ZnSn₂O₅ in Cmcm, (001) face, 5.1 Å thin film by MACE-MPA-0+D3(BJ) (machine-learned potential) → surface energy 1.85 J/m²
GeSiO4 in P21, (001) surface, 14.3 Å film by PBEsol+D3(BJ) (remark: doubtful: it includes the strain energy of another functional's geometry) → surface energy 1.66 J/m²
Ti2GeSi3 in C2, (100) surface, 8.4 Å film by DFT-LDA (remark: doubtful: it includes the strain energy of another functional's geometry) → surface energy 2.01 J/m²
YAgTe₂ in P-42₁m, (100) face, 13.8 Å thin film by DFT (PBEsol) → surface energy 0.52 J/m²
HfWO₄ in Cmmm, (010) face, 10.4 Å thin film by PET-OMAD-S (machine-learned potential) → surface energy 1.12 J/m²
α-quartz SiO₂, (0001) face, 9.1 Å thin film by MACE-MPA-0+D3(BJ) (machine-learned potential) → surface energy 2.40 J/m²; vs measured: SiO2 (quartz, P3121): mean surface energy 0.78 J/m² (powder)
Ti₂PtPdSi₂ in Pmn2₁, (100) face, 7.6 Å thin film by r²SCAN+rVV10 (remark: doubtful: it includes the strain energy of another functional's geometry) → surface energy 2.63 J/m²
TaWMoP3 in P3m1, (11-20) surface, 9.7 Å film by DFT (PBEsol) → surface energy 2.70 J/m²
TaNbP2 in Pmm2, (110) surface, 5.9 Å film by PET-OMAD-S (machine-learned potential) → surface energy 2.50 J/m²
HfTiTaN₃ in P3m1, (11-20) face, 4.6 Å thin film by DFT-LDA → surface energy 3.06 J/m²
TaNbC₂ in P4/mmm, (110) face, 8.9 Å thin film by PW91 (remark: doubtful: it includes the strain energy of another functional's geometry) → surface energy 1.60 J/m²
Ru4Co3 in R-3m, (11-20) surface, 6.5 Å film by DFT (PBEsol) → surface energy 2.98 J/m²
FeB-type HfSi in Pnma, (001) face, 10.5 Å thin film by SCAN (remark: doubtful: it includes the strain energy of another functional's geometry) → surface energy 2.52 J/m²
Mg₃Zn₂O₅ in C2/m, (100) face, 8.7 Å thin film by DFT (PBE) → surface energy 2.38 J/m²
wurtzite GaP in P6₃mc, (10-10) face, 10.0 Å thin film by PBE+D3(BJ) (remark: doubtful: it includes the strain energy of another functional's geometry) → surface energy 0.94 J/m²; vs measured: GaP (zinc-blende, F-43m): surface energy 1.9 J/m² ((110) face)
α-Fe, (111) face, 4.8 Å thin film by PET-OMat-S (machine-learned potential) → surface energy 2.76 J/m²; vs measured: Fe (Im-3m): mean surface energy 2 J/m² (rounded value)
C54 TiSi₂, (010) face, 4.1 Å thin film by DFT (PBEsol) → surface energy 2.17 J/m²
WMo in Cmmm, (010) face, 9.0 Å thin film by DFT (PBEsol) (remark: doubtful: it includes the strain energy of another functional's geometry) → surface energy 3.35 J/m²
TaNb₃ in Fm-3m, (110) face, 4.6 Å thin film by DFT (PBEsol) → surface energy 2.41 J/m²
ZrN in P6₃/mmc, (10-10) face, 8.2 Å thin film by r2SCAN meta-GGA (remark: doubtful: it includes the strain energy of another functional's geometry) → surface energy 1.70 J/m²
HfTiSi4 in P2/c, (001) surface, 8.4 Å film by PET-OMAD-S (machine-learned potential) → surface energy 2.28 J/m²
HfZrC₂ in P4/mmm, (110) face, 9.4 Å thin film by PET-OMAD-S (machine-learned potential) → surface energy 1.86 J/m²
SnGeSeTe in R3m, (11-20) face, 6.3 Å thin film by DFT (PBE) (remark: doubtful: it includes the strain energy of another functional's geometry) → surface energy 0.31 J/m²
AuSe in C2/m, (010) face, 5.6 Å thin film by PET-OMAD-S (machine-learned potential) → surface energy 0.80 J/m²
zinc-blende CdTe in F-43m, (110) face, 7.0 Å thin film by MACE-MPA-0 (machine-learned potential) → surface energy 0.18 J/m²
Mg₅ZnO₆ in Cmmm, (010) face, 12.7 Å thin film by SevenNet-0 (machine-learned potential) → surface energy 0.84 J/m²
rock-salt TiN in Fm-3m, (001) surface, 18.9 Å film by DFT (PBE) (remark: doubtful: it includes the strain energy of another functional's geometry) → surface energy 1.15 J/m²
CoNiSi2 in Pmm2, (110) surface, 8.7 Å film by DFT (PBE) → surface energy 1.24 J/m²
Zr₃CN in R-3, (0001) face, 15.8 Å thin film by DFT (PBE) (remark: doubtful: it includes the strain energy of another functional's geometry) → surface energy 2.93 J/m²
MoCoNiCu in I-4m2, (100) face, 5.4 Å thin film by EAM (force field) → surface energy 1.80 J/m²
NbW2Mo2 in Fmmm, (010) surface, 6.7 Å film by MACE-MPA-0 (machine-learned potential) → surface energy 2.86 J/m²
Ni₃Ga₄ in C2/m, (110) face, 10.9 Å thin film by DFT (PBE) → surface energy 1.12 J/m²